Calculated properties

At the DFT-HSE06 level, ordered Si$_{0.5}$Ge$_{0.5}$ (P3m1, #156) (+3% biaxial strain in the (11-20) plane) shows a computed energy gap of 0.64 eV. Measurements on Si0.5Ge0.5 (alloy, amorphous) find an optical gap of 1.45 eV (film, hydrogenated a-Si,Ge:H, about 50 at.% Ge, glow discharge, Tauc plot).
According to DFT-PBE, the zinc antimonide Zn$_{3}$Sb$_{2}$ (Pn$\bar{3}$m, #224) (at 4 GPa) has a computed energy gap of 0.00 eV.
According to PBE0@PBE, ordered WS$_{1.5}$Se$_{0.5}$ (Cm, #8) (at 1 GPa) has a computed energy gap of 1.90 eV.
According to rev-vdW-DF2, NiPS$_{3}$ (C2/m, #12) (+1% biaxial strain in the (001) plane) has a computed energy gap of 0.37 eV. Experimentally, unstrained NiPS3 (monoclinic, C2/m) has a band gap of 1.6 eV (approximate).
According to DFT-PBE, CuSbS$_{2}$ (R3m, #160) (on the lattice of CuSbSe2) (remark: doubtful) has a computed energy gap of 0.20 eV. When unstrained CuSbS2 (Pnma) is measured, the band gap is 1.5 eV (approximate).
At the DFT-PBEsol level, cubic BiLi$_{3}$ shows a computed energy gap of 0.40 eV. When it is measured, the band gap is 0.7 eV (thermal gap).
According to PBE+D3(BJ), Zr4C3 (R-3m) (on the lattice of Nb4C3) has a computed energy gap of 0.00 eV.
According to DFT (LDA), CuSbCl$_{4}$ (P2/m, #10) has a computed energy gap of 0.82 eV.